Compound, Space group, Functional, Theoretical bandgap [eV]
hexagonal Zr₃PtPdNiAl₃, P-6, DFT-LDA, 0.0